Q: What does LAK + Boltzmann transport with a constant mean free path give for InMo6S8 (space group R-3) (r2SCAN structure) (remark: the same calculation in r2SCAN missed its lab check; the mean Hall coefficient's sign depends on the scattering that is assumed)?
A: The ordinary Hall effect (OHE) coefficient in a weak a-axis magnetic field at 295 K (negative for electrons) is 3.76 ×10⁻¹⁰ m³/C, the 295 K low-field ordinary Hall coefficient (B along c, electrons negative, holes positive) is 15.7 ×10⁻¹⁰ m³/C and the orientationally averaged weak-field ordinary Hall coefficient at 295 K is 7.75 ×10⁻¹⁰ m³/C.

Task: estimate the LAK + Boltzmann transport with a constant mean free path result for orthorhombic LaNi (space group Cmcm) (structure optimized with r2SCAN, axes chosen so that b > c > a) (remark: the same calculation in r2SCAN missed its lab check; so anisotropic that a polycrystal's value can lie far from the mean).
Answer: ordinary Hall effect (OHE) coefficient in a weak a-axis magnetic field at 295 K (negative for electrons) -2.85 ×10⁻¹⁰ m³/C, ordinary Hall coefficient R<sub>0</sub> at 295 K in a weak field parallel to b (negative for electron-like carriers) 0.100 ×10⁻¹⁰ m³/C, 295 K low-field ordinary Hall coefficient (B along c, electrons negative, holes positive) -0.066 ×10⁻¹⁰ m³/C and orientationally averaged weak-field ordinary Hall coefficient at 295 K -0.938 ×10⁻¹⁰ m³/C

Q: What does HSE06 + Boltzmann transport with a constant mean free path give for cubic BaCd (space group Pm-3m) (r²SCAN geometry) (remark: the same calculation in r2SCAN missed its lab check)?
A: The low-field ordinary Hall constant at 295 K (positive if hole-like) is 1.97 ×10⁻¹⁰ m³/C.

Task: estimate the r2SCAN with spin–orbit coupling + Boltzmann transport with a constant relaxation time result for Zr2CS MAX phase (space group P63/mmc) (r2SCAN structure) (remark: the same calculation in r2SCAN missed its lab check on Hall coefficients for a constant mean free path; so anisotropic that a polycrystal's value can lie far from the mean).
Answer: ordinary Hall effect (OHE) coefficient in a weak a-axis magnetic field at 295 K (negative for electrons) -24.9 ×10⁻¹⁰ m³/C, 295 K low-field ordinary Hall coefficient (B along c, electrons negative, holes positive) -8.88 ×10⁻¹⁰ m³/C and orientationally averaged weak-field ordinary Hall coefficient at 295 K -19.6 ×10⁻¹⁰ m³/C

Task: estimate the LAK + Boltzmann transport with a constant mean free path result for orthorhombic YRhGa (space group Pnma) (after r2SCAN structural relaxation, unit cell with b < a < c) (remark: the same calculation in r2SCAN missed its lab check; so anisotropic that a polycrystal's value can lie far from the mean).
Answer: ordinary Hall effect (OHE) coefficient in a weak a-axis magnetic field at 295 K (negative for electrons) 5.11 ×10⁻¹⁰ m³/C, ordinary Hall coefficient R<sub>0</sub> at 295 K in a weak field parallel to b (negative for electron-like carriers) -11.3 ×10⁻¹⁰ m³/C, 295 K low-field ordinary Hall coefficient (B along c, electrons negative, holes positive) 3.27 ×10⁻¹⁰ m³/C and orientationally averaged weak-field ordinary Hall coefficient at 295 K -0.970 ×10⁻¹⁰ m³/C

Q: What does r2SCAN with spin–orbit coupling + Boltzmann transport with a constant mean free path give for Li2AuSb (space group F-43m) (r2SCAN structure) (remark: the same calculation in r2SCAN missed its lab check; the lattice has imaginary phonons at 295 K in one or more functionals)?
A: The low-field ordinary Hall constant at 295 K (positive if hole-like) is -95.1 ×10⁻¹⁰ m³/C.

Task: estimate the PBEsol + Boltzmann transport with a constant relaxation time result for half-Heusler MgAuSn (space group F-43m) (r2SCAN structure) (remark: the same calculation in r2SCAN missed its lab check on Hall coefficients for a constant mean free path).
Answer: low-field ordinary Hall constant at 295 K (positive if hole-like) 2.50 ×10⁻¹⁰ m³/C

Q: What does PBEsol + Boltzmann transport with a constant relaxation time give for SrSi2 (space group P4332) (r2SCAN structure) (remark: the same calculation in r2SCAN missed its lab check on Hall coefficients for a constant mean free path; it has a gap, or nearly one, in some functional, so may be no metal)?
A: The low-field ordinary Hall constant at 295 K (positive if hole-like) is 93.7 ×10⁻¹⁰ m³/C.

Q: What does PBEsol + Boltzmann transport with a constant mean free path give for Ag (space group Fm-3m) (r2SCAN structure) (remark: the same calculation in r2SCAN missed its lab check)?
A: The low-field ordinary Hall constant at 295 K (positive if hole-like) is -0.670 ×10⁻¹⁰ m³/C.

Q: What does r2SCAN with spin–orbit coupling + Boltzmann transport with a constant mean free path give for Nb2CP (space group P63/mmc) (r2SCAN structure) (remark: the same calculation in r2SCAN missed its lab check)?
A: The ordinary Hall effect (OHE) coefficient in a weak a-axis magnetic field at 295 K (negative for electrons) is -1.31 ×10⁻¹⁰ m³/C, the 295 K low-field ordinary Hall coefficient (B along c, electrons negative, holes positive) is -1.11 ×10⁻¹⁰ m³/C and the orientationally averaged weak-field ordinary Hall coefficient at 295 K is -1.24 ×10⁻¹⁰ m³/C.

Q: What does HSE06 + Boltzmann transport with a constant relaxation time give for TiP-type zirconium monoarsenide (r²SCAN geometry) (remark: the same calculation in r2SCAN missed its lab check on Hall coefficients for a constant mean free path)?
A: The ordinary Hall effect (OHE) coefficient in a weak a-axis magnetic field at 295 K (negative for electrons) is -19.8 ×10⁻¹⁰ m³/C, the 295 K low-field ordinary Hall coefficient (B along c, electrons negative, holes positive) is -8.47 ×10⁻¹⁰ m³/C and the orientationally averaged weak-field ordinary Hall coefficient at 295 K is -16.1 ×10⁻¹⁰ m³/C.

Task: estimate the r2SCAN with spin–orbit coupling + Boltzmann transport with a constant mean free path result for orthorhombic NbCoSi (space group Pnma) (after r2SCAN structural relaxation, unit cell with b < a < c) (remark: the same calculation in r2SCAN missed its lab check; the mean Hall coefficient's sign depends on the scattering that is assumed).
Answer: ordinary Hall effect (OHE) coefficient in a weak a-axis magnetic field at 295 K (negative for electrons) -7.95 ×10⁻¹⁰ m³/C, ordinary Hall coefficient R<sub>0</sub> at 295 K in a weak field parallel to b (negative for electron-like carriers) 10.3 ×10⁻¹⁰ m³/C, 295 K low-field ordinary Hall coefficient (B along c, electrons negative, holes positive) 10.7 ×10⁻¹⁰ m³/C and orientationally averaged weak-field ordinary Hall coefficient at 295 K 4.35 ×10⁻¹⁰ m³/C

Task: estimate the HSE06 + Boltzmann transport with a constant mean free path result for cubic BaHg (space group Pm-3m) (r²SCAN geometry) (remark: the same calculation in r2SCAN missed its lab check; the mean Hall coefficient's sign depends on the scattering that is assumed).
Answer: low-field ordinary Hall constant at 295 K (positive if hole-like) 1.74 ×10⁻¹⁰ m³/C

Task: estimate the PBEsol + Boltzmann transport with a constant relaxation time result for hexagonal CaGa<sub>2</sub> (space group P6<sub>3</sub>/mmc) (r²SCAN geometry) (remark: the same calculation in r2SCAN missed its lab check on Hall coefficients for a constant mean free path; the mean Hall coefficient's sign depends on the scattering that is assumed).
Answer: ordinary Hall effect (OHE) coefficient in a weak a-axis magnetic field at 295 K (negative for electrons) 25.3 ×10⁻¹⁰ m³/C, 295 K low-field ordinary Hall coefficient (B along c, electrons negative, holes positive) 5.54 ×10⁻¹⁰ m³/C and orientationally averaged weak-field ordinary Hall coefficient at 295 K 18.7 ×10⁻¹⁰ m³/C

Q: What does PBEsol + Boltzmann transport with a constant relaxation time give for BaPdAs2 (space group Cmcm) (r2SCAN structure, axes c < a < b) (remark: the same calculation in r2SCAN missed its lab check on Hall coefficients for a constant mean free path; may not be converged; so anisotropic that a polycrystal's value can lie far from the mean)?
A: The ordinary Hall effect (OHE) coefficient in a weak a-axis magnetic field at 295 K (negative for electrons) is -4.67 ×10⁻¹⁰ m³/C, the ordinary Hall coefficient R<sub>0</sub> at 295 K in a weak field parallel to b (negative for electron-like carriers) is 0.966 ×10⁻¹⁰ m³/C, the 295 K low-field ordinary Hall coefficient (B along c, electrons negative, holes positive) is 8.40 ×10⁻¹⁰ m³/C and the orientationally averaged weak-field ordinary Hall coefficient at 295 K is 1.57 ×10⁻¹⁰ m³/C.

Task: estimate the PBEsol + Boltzmann transport with a constant relaxation time result for CuAu-type LiBi (r²SCAN geometry) (remark: the same calculation in r2SCAN missed its lab check on Hall coefficients for a constant mean free path; a component's sign depends on the scattering that is assumed; so anisotropic that a polycrystal's value can lie far from the mean).
Answer: ordinary Hall effect (OHE) coefficient in a weak a-axis magnetic field at 295 K (negative for electrons) 0.685 ×10⁻¹⁰ m³/C, 295 K low-field ordinary Hall coefficient (B along c, electrons negative, holes positive) -0.363 ×10⁻¹⁰ m³/C and orientationally averaged weak-field ordinary Hall coefficient at 295 K 0.335 ×10⁻¹⁰ m³/C